Computed values

| compound | space group | system | experiment | theory | result |
|---|---|---|---|---|---|
| AlHg₂Li₂ | No. 107 | - | - | PBEsol | magnetic moment per atom 0.00 μB/atom |
| O₅Sr₂W | No. 33 | - | - | r2SCAN | static relative permittivity 40.9 |
| AsGa₃Se₂ | No. 156 | - | - | r²SCAN+D4 | mean in-plane effective mass of electrons me* 0.14 mₑ |
| Al₂Pt₂Y | No. 139 | - | - | PBEsol | volume per atom 18.2 Å³/atom |
| I₃SrTl | No. 148 | - | - | r²SCAN+rVV10 | volume per atom 46.8 Å³/atom |
| AgAlNa₂P₂ | No. 72 | - | - | r2SCAN | ε∞ 7.57; frequency of the lowest Γ-point optical mode 63 1/cm; maximum phonon frequency ω_max at Γ (with NAC) 424 1/cm |
| BeGe₂LiP | No. 156 | - | - | r²SCAN, of the electrons alone | refractive index 3.618; refractive index anisotropy (Δn) 0.231 |
| PdPtTe3 | R-3m | - | - | optB86b-vdW | theoretical bandgap 0.00 eV |
| Ba4TiSn3O12 | Im-3m | - | - | HSE06 | formation energy -2.50 eV per atom |
| ClCsF₂ | No. 166 | - | - | HSE06 | volume per atom 23.2 Å³/atom |
| TlCuBe2Te4 | I-42m | - | - | r2SCAN | volume per atom 26.8 Å³/atom |
| BiSn₂Te₂ | No. 160 | compare: mixture | - | RPBE | Eg (RPBE) 0.00 eV |
| NaPZn | No. 129 | - | - | HSE06 | theoretical bandgap 1.77 eV |
| AlKO₆Si₂ | No. 4 | - | AlKO6Si2 (leucite, I41/a): electronic permittivity 2.27 (above 10^12 Hz) | r2SCAN | ε∞ 2.25; lowest optical phonon frequency 69 1/cm; maximum phonon frequency ω_max at Γ (with NAC) 1189 1/cm; Pekar factor 1/ε∞ − 1/ε_0 0.259 |
| CsCl-type CaHg | Pm-3m | interstitial O | - | r2SCAN | binding energy of a single interstitial O atom 3.59 eV; change in cell volume induced by one extra oxygen atom 4.2 Å^3; Δμ_tot of the cell upon incorporation of a single O atom 0.00 Bohr magnetons |
| Cd₃I₃P | No. 164 | - | - | r²SCAN+rVV10 | ρ 5.54 g cm⁻³; E_hull (compound itself excluded from the hull) 51 meV atom⁻¹; E_coh 2.16 eV per atom |
| B₂F₇Rb | No. 5 | - | - | PBE0 | formation energy -3.08 eV per atom |
| CaS₄SiSn | No. 62 | - | - | r²SCAN+rVV10 | theoretical Kane energy at the minimum direct band gap 0.06 eV |
| F₈In₄Si | No. 2 | - | - | r2SCAN | formation energy -2.47 eV per atom |
| ScSn | I41/amd | - | - | r2SCAN | minimum over directions of the r2SCAN phonon-limited resistivity ρ at 300 K 18.80 micro-ohm cm; resistivity ratio of the least conductive to the most conductive direction at the r2SCAN level 1.44; phonon contribution to the resistivity at 77 K (Ziman formula, r2SCAN meta-GGA) 3.25 micro-ohm cm; phonon-limited (1/ρ)(dρ/dT) at T = 300 K from r2SCAN 0.364 % per K; Drude momentum relaxation time at T = 300 K calculated with r²SCAN 24.3 fs; r2SCAN plasma frequency 3.10 eV |
| Ta₆TiW | No. 200 | - | - | r²SCAN+rVV10 | volume per atom 17.7 Å³/atom |
| As₂KSbSn | No. 160 | - | - | r²SCAN with spin-orbit coupling | r2SCAN spin splitting at the valence band maximum 97 meV; CB-edge spin splitting Δc from r2SCAN 4 meV; Rashba parameter at the conduction band minimum (r2SCAN) 0.39 eV Å; fraction of the CBM spin texture along a single axis (r2SCAN) 50 %; valley splitting energy at the top of the valence band with the r2SCAN meta-GGA 97 meV |
| Co₄Fe₃H | No. 139 | - | - | PBE | volume per atom 10.3 Å³/atom |
| CaMn2AsP | P21/m | - | - | r²SCAN+rVV10 | magnetic moment per atom 0.00 μB/atom |